With r2SCAN, we obtain for an O atom (bonded to 3 In and 1 Ga; 3.92 Å from the defect) at an O vacancy with one H 4.1 Å away (charge -1; as H on metal; the missing O was bonded to 3 In and 1 Ga; the metals nearest to the vacant site are In at 1.6 Å, In at 1.7 Å, In at 2.5 Å, In at 3.3 Å and In at 3.4 Å) in amorphous 4:1:1 indium-gallium-zinc oxide (remark: such values missed their lab check; a learned potential made the glass; it may ionize in a larger cell; metals trap two of the electrons, and in HSE06 such forms are almost never as stable as charge +1) a quadrupole coupling C_Q of ¹⁷O of 3.84 MHz and a field-gradient asymmetry η of 0.41. Calculations on an O atom (bonded to 2 Ga and 1 Zn; 2.92 Å from the defect) at an O vacancy (charge 0; the missing O was bonded to 3 Ga; nearest metals Ga at 1.6 Å, Ga at 1.7 Å, Zn at 3.4 Å, Zn at 3.4 Å and Ga at 3.5 Å) in amorphous Ga-Zn oxide (Ga:Zn = 2:1) with LAK on r2SCAN geometries (remark: such values missed their lab check; a learned potential made the glass; includes a lasting rearrangement of the glass; the sign means little, as η is near 1) yield a quadrupole coupling C_Q of ¹⁷O of -4.06 MHz. Calculations on an O atom (neighbours Ga at 1.86 Å (which has 4 O), Zn at 1.96 Å (4 O), Zn at 2.04 Å (4 O), Zn at 2.05 Å (2 O); 2.43 Å from the defect) at an O vacancy with one H 2.6 Å away (charge -1; as H on metal; the missing O was bonded to 1 Ga and 2 Zn; the metals nearest to the vacant site are Zn at 1.4 Å, Zn at 1.5 Å, Zn at 1.8 Å, Ga at 2.5 Å and Zn at 2.9 Å) in amorphous Ga-Zn oxide (Ga:Zn = 1:5) with HSE06 on r2SCAN geometries (remark: such values missed their lab check; a learned potential made the glass; it may ionize in a larger cell; metals trap two of the electrons, and in HSE06 such forms are almost never as stable as charge +1) yield a quadrupole coupling C_Q of ¹⁷O of -2.71 MHz and a field-gradient asymmetry η of 0.44. With LAK on r2SCAN geometries, we obtain for an O atom (bonded to 4 In; to 3 In without the defect; 2.53 Å from the defect) at an O vacancy with one H 4.1 Å away (charge +1; as H on metal; the missing O was bonded to 4 In; the metals nearest to the vacant site are In at 2.2 Å, In at 2.3 Å, In at 2.5 Å, In at 2.7 Å and Zn at 2.9 Å) in non-crystalline In-Zn oxide of metal composition In:Zn = 5:1 (remark: such values missed their lab check; a learned potential made the glass) a quadrupole coupling C_Q of ¹⁷O of 2.80 MHz. With LAK on r2SCAN geometries, we obtain for an O atom (bonded to 2 In, 1 Ga and 1 Zn; 2.52 Å from the defect) at an O vacancy holding one H (charge -1; as H on metal; the missing O was bonded to 1 In, 2 Ga and 1 Zn; nearest metals Ga at 1.5 Å, Zn at 1.7 Å, In at 2.4 Å, Ga at 2.5 Å and Ga at 2.9 Å) in InGaZnO$_4$ in the amorphous phase (remark: such values missed their lab check; a learned potential made the glass; it may ionize in a larger cell; metals trap two of the electrons, and in HSE06 such forms are almost never as stable as charge +1; the sign means little, as η is near 1) a quadrupole coupling C_Q of ¹⁷O of -3.80 MHz. Calculations on an O atom (bonded to 4 In; to 5 In without the defect; 3.66 Å from the defect) at an O vacancy holding one H (charge +1; as H on metal; the missing O was bonded to 3 In and 1 Ga; nearest metals In at 2.5 Å, In at 2.5 Å, In at 2.7 Å, Ga at 2.7 Å and In at 3.0 Å) in non-crystalline In-Ga oxide of metal composition In:Ga = 1:1 with LAK on r2SCAN geometries (remark: such values missed their lab check; a learned potential made the glass; includes a lasting rearrangement of the glass) yield a quadrupole coupling C_Q of ¹⁷O of -1.59 MHz. Calculations on an O atom (bonded to 1 In and 2 Ga; 3.16 Å from the defect) at an O vacancy (charge 0; the missing O was bonded to 1 In and 2 Ga; nearest metals In at 1.4 Å, Ga at 1.5 Å, Ga at 2.5 Å, In at 3.4 Å and Ga at 3.6 Å) in non-crystalline In-Ga oxide of metal composition In:Ga = 1:5 with LAK on r2SCAN geometries (remark: such values missed their lab check; a learned potential made the glass) yield a quadrupole coupling C_Q of ¹⁷O of 5.67 MHz. Calculations on an O atom (bonded to 1 In and 3 Zn; 3.23 Å from the defect) at an O vacancy holding one H (charge -1; as H on metal; the missing O was bonded to 1 In and 3 Zn; nearest metals Zn at 1.9 Å, Zn at 2.1 Å, In at 2.3 Å, Zn at 2.4 Å and Zn at 2.8 Å) in non-crystalline In-Zn oxide of metal composition In:Zn = 1:2 with r2SCAN (remark: such values missed their lab check; a learned potential made the glass; it may ionize in a larger cell; metals trap two of the electrons, and in HSE06 such forms are almost never as stable as charge +1) yield a quadrupole coupling C_Q of ¹⁷O of -2.49 MHz and a field-gradient asymmetry η of 0.86. With r2SCAN, we obtain for an O atom (bonded to 2 In and 2 Ga; 3.33 Å from the defect) at an O vacancy holding one H (charge +1; as H on metal; the missing O was bonded to 4 In; nearest metals In at 2.1 Å, In at 2.1 Å, In at 2.4 Å, In at 2.5 Å and Ga at 3.4 Å) in non-crystalline In-Ga oxide of metal composition In:Ga = 2:1 (remark: such values missed their lab check; a learned potential made the glass) a quadrupole coupling C_Q of ¹⁷O of 3.46 MHz and a field-gradient asymmetry η of 0.81. Calculations on an O atom (bonded to 1 In, 1 Ga and 1 Zn; 2.84 Å from the defect) at an O vacancy holding one H (charge -1; as H on metal; the missing O was bonded to 2 Ga and 1 Zn; nearest metals Ga at 1.5 Å, Ga at 1.7 Å, Zn at 2.3 Å, Ga at 3.2 Å and Ga at 3.3 Å) in amorphous In-Ga-Zn oxide (In:Ga:Zn = 1:3:2) with r2SCAN (remark: such values missed their lab check; a learned potential made the glass; metals trap two of the electrons, and in HSE06 such forms are almost never as stable as charge +1) yield a quadrupole coupling C_Q of ¹⁷O of 5.41 MHz and a field-gradient asymmetry η of 0.37. With r2SCAN, we obtain for an O atom (bonded to 3 Ga at 1.86 to 2.00 Å) in amorphous In-Ga-Zn oxide (In:Ga:Zn = 1:3:6) (defect-free, quenched sample 5) (remark: such values missed their lab check; a learned potential made the glass) a quadrupole coupling C_Q of ¹⁷O of 3.71 MHz and a field-gradient asymmetry η of 0.83. With HSE06 on r2SCAN geometries, we obtain for an O atom (bonded to 2 In and 2 Ga; 3.19 Å from the defect) at an O vacancy (charge 0; the missing O was bonded to 2 In and 1 Ga; nearest metals In at 1.6 Å, Ga at 1.8 Å, In at 2.7 Å, Ga at 3.0 Å and Ga at 3.3 Å) in non-crystalline In-Ga oxide of metal composition In:Ga = 1:2 (remark: such values missed their lab check; a learned potential made the glass) a quadrupole coupling C_Q of ¹⁷O of 2.84 MHz.